crystal; symmetry; functional; result
BaZr4Tc3Sb; Cmmm; DFT-r2SCAN; "surface energy of the lowest termination of the easiest face 0.11 J/m²; work function of the lowest termination of the easiest face 1.88 eV"
ordered Ti3In0.5Ga0.5; Cmmm; DFT-r2SCAN; volume 17.3 Å³ per atom
PaAlC2(10-11); P3m1; DFT-r2SCAN; surface energy 1.13 J/m²
Ga16Al15Si2As31(1 1 5); Cm; DFT-r2SCAN; surface energy 0.80 J/m²
K2Ta3Se6; P-62m; DFT-r2SCAN; net moment 0.00 μB per atom
LiMgZn2GaO5; P21; DFT-HSE06; calculated band gap 3.94 eV
Si15C17; Pm; DFT-r2SCAN; energy of formation -0.18 eV per atom
RhIrP(1 0 0); Fm-3m; RPBE; adsorption energy of S by RPBE -2.02 eV